[PBE0-D3(BJ)//ωB97X-D3(BJ)] the gas-phase ion-pair formation e⁻ + CH2C≡CH → CHCCH⁺ + H⁻ + e⁻, parent molecule: propargyl radical (remark: not checked against measurements): reaction threshold energy from thermochemistry at 0 K = 12.50 eV
[r2SCAN with semicore states] amorphous indium-gallium oxide (1:2 In:Ga), O atom (bonded to 1 In and 2 Ga at 1.86 to 2.10 Å), defect-free quenched configuration #1 (remark: such values missed their lab check; a learned potential made the glass): ¹⁷O NMR quadrupolar coupling parameter C_Q = 6.28 MHz
[RPBE ΔSCF on r2SCAN+rVV10 geometries] pristine NiAl(110), C atom (bonded to N and 2 C; 3.2 Å above the adsorbate-free surface's top heavy atom) of intact adsorbed benzotriazole, adsorbate coverage of 1.08 per nm² (remark: its lab check passed, but had no case like this): BE(C 1s) relative to the Fermi edge with single-line experimental calibration = 285.88 eV
[r2SCAN] (107)[010] symmetric tilt grain boundary in MoSi2 with the C11b structure (remark: not checked against measurements): work of separation into two free surfaces = 2.98 J m⁻²
[HSE06 on r2SCAN geometries] amorphous InGaZnO4 (cooled at 3 K/ps), In atom (bonded to 5 O; 3.43 Å from the defect) at interstitial H (charge +1; as a hydroxyl; nearest metals Ga at 2.5 Å, Ga at 2.5 Å, In at 2.7 Å, In at 2.7 Å and In at 3.0 Å) (remark: such values missed their lab check, which had only other elements; a learned potential made the glass): ¹¹⁵In NQCC (C_Q) = 327 MHz
[PBEsol] Ge diffusion along the Σ9 (221)[1-10] symmetric tilt grain boundary in fcc Au (remark: the same calculation in r2SCAN missed its lab check): migration energy of the Ge–vacancy pair on Au sites along [1-10] = 0.24 eV, migration energy of the Ge–vacancy pair on Au sites along [11-4] = 0.37 eV, energy barrier for Ge interstitial or interstitialcy migration along [1-10] = 0.45 eV
[PBE0-D3(BJ)/SMD//B3LYP-D4] HF-assisted Si(NHSiH3)2(OH)-NHSiH3 + H2O reaction (aqueous Si–N cleavage, silicon nitride cluster model), 3 additional explicit H₂O, etchant at 1 mol L⁻¹, associative reaction path (remark: this method missed its lab check; in ωB97M-V/SMD it lies below a neighboring minimum, so is no barrier from that side): free-energy change from the separated reactants to the second transition state (Si–N bond scission accompanied by hydrogen transfer) at 25 °C = 46.4 kJ/mol
[transition-state theory on ωB97M-V//r2SCAN+rVV10 with a CCSD(T) cluster correction] NH2/NH-terminated β-Si3N4(0001) (6.0 NH2 nm⁻², 6.0 NH nm⁻²), reaction N-H* + SiMe3Cl → N-SiMe2Cl* + CH4 (first ligand exchange), surface cell area 1.50 nm² (remark: r2SCAN+rVV10 missed its lab check on barriers; a higher saddle may lie on the way): log10 of the gas-surface reaction rate in s⁻¹ per free site at a reactant gas pressure of 1 Torr and 100 °C = -26.0, log10 of the gas-surface reaction rate in s⁻¹ per free site at a reactant gas pressure of 1 Torr and 200 °C = -20.6, log10 of the gas-surface reaction rate in s⁻¹ per free site at a reactant gas pressure of 1 Torr and 300 °C = -17.1, log10 of the gas-surface reaction rate in s⁻¹ per free site at a reactant gas pressure of 1 Torr and 400 °C = -14.6, base-10 logarithm of the rate constant (s⁻¹) at 100 °C, with the adsorbed state as the initial state = -20.0, base-10 logarithm of the rate constant (s⁻¹) at 200 °C, with the adsorbed state as the initial state = -13.5
[ωB97M-V//ωB97X-D3(BJ)] gas-phase ion-pair formation e⁻ + Y(vinyl)Cl2 → YCl2⁺ + C2H3⁻ + e⁻ (remark: not checked against measurements): reaction threshold energy from thermochemistry at 0 K = 9.45 eV
[PBEsol] Rh in Fm-3m, A step (close-packed, with a square microfacet) on the (111) surface, unreconstructed, one layer high, from the vicinal (557) surface with terraces 13.1 Å wide (remark: the same calculation in r2SCAN+rVV10 missed its lab check): step energy per repeat unit along the edge = 565 meV, step formation energy β per unit length = 211.8 meV/Å
[LDA] polar orthorhombic (Pca21) ZrO2 with Ca on 3.12% of the cation sites and compensating vacancies on 1.56% of the O sites, clamped to the polar phase's (111) plane at 0% biaxial strain, in its own lowest orientation, one quasi-random Zr31CaO63 cell (remark: not checked against measurements): smallest pseudocubic lattice constant = 5.023 Å, intermediate pseudocubic lattice constant = 5.050 Å, longest cell edge in the pseudocubic setting = 5.214 Å
[r2SCAN+rVV10] tricarbonyl(2,3-dimethylbutadiene)ruthenium adsorbed on diamond(100)-(2×1), with one H on each dimer atom, coverage 0.99 per nm², intact: substrate deformation energy E_def,sub = 0.00 eV, deformation energy of the adsorbate = 0.01 eV, adsorbate-surface interaction energy E_int at the adsorbed geometry = -0.53 eV, nonlocal dispersion contribution to the adsorption energy = -0.47 eV